Simulation summary

triclinic Na4MoO5 (P-1, #2) / PET-MAD, harmonic (on a structure that the potential relaxed and DFT didn't) / lowest Γ-point optical phonon frequency from a machine-learned potential (negative if imaginary) 39 cm⁻¹ / MLIP highest zone-center phonon frequency without the non-analytical correction 761 cm⁻¹ / lowest phonon frequency at cell-doubling wavevectors from a machine-learning potential (negative if imaginary) 33 cm⁻¹ / wavenumber of the largest imaginary mode from a machine-learned force field (written as negative, 0 if absent) 0 cm⁻¹ / maximum phonon frequency (machine-learning potential) 779 cm⁻¹ / average phonon frequency from a machine-learning interatomic potential 322 cm⁻¹
monoclinic dicalcium silicate (P21/c, #14) / a learned potential, harmonic, on a structure that the potential relaxed and DFT didn't / lowest Γ-point optical phonon frequency from a machine-learned potential (negative if imaginary) 69 cm⁻¹ / MLIP highest zone-center phonon frequency without the non-analytical correction 1075 cm⁻¹ / lowest phonon frequency at cell-doubling wavevectors from a machine-learning potential (negative if imaginary) -49 cm⁻¹ / wavenumber of the largest imaginary mode from a machine-learned force field (written as negative, 0 if absent) -49 cm⁻¹ / maximum phonon frequency (machine-learning potential) 1088 cm⁻¹